Compound & System & Method & Remark & Transition-state energy (relative to the separated reactants) [eV] & Activation barrier (from the adsorbed state) [eV] & Shift of the transition-state energy by the inhibitor (inhibited less uninhibited surface, each at its best site) [eV] \\
\hline
amorphous SiO2 with 4.1 OH per nm² & reaction O-H* + HfCpCl3 → O-HfCl3* + CpH (HfCpCl3 = trichloro(cyclopentadienyl)hafnium) at a full inhibitor layer of bis(dimethylamino)dimethylsilane (bound by SiMe2(NMe2)2 + H* → SiC4H12N* + C2H7N; 2.1 per nm²), 1.45 nm² cell & optB88-vdW//r2SCAN+rVV10 & not checked against measurements; an unconfirmed saddle; one patch of a glass that a learned potential made; the slab has a lower form & 1.10 & 2.10 & 1.18 \\